Calculated properties

## pristine Mo(110), reaction Mo(C6H6)2 → C12H11Mo* + H* (by C-H scission) at a full inhibitor layer of acetylacetone (enol) (bound by Hacac → C5H7O2* + ½ H2; 3.3 per nm²), less one molecule per cell,, A = 1.54 nm², P = 10 Pa
transition-state theory on optB88-vdW//r2SCAN+rVV10 results
remark: not checked against measurements; a spectator ligand has slipped on or left its metal; a structure isn't fully relaxed; from a constrained structure, not a true saddle; with estimated vibrations
Arrhenius activation energy Ea with the adsorbed state as initial state, T = 250 °C: 2.19 eV
log10 of the rate constant from the adsorbed state in s⁻¹ at 250 °C: -9.3
common logarithm of the rate coefficient for the reverse process (per second) at 250 °C: -0.8
log10 γ (γ = reaction probability per collision) at 250 °C: -18.0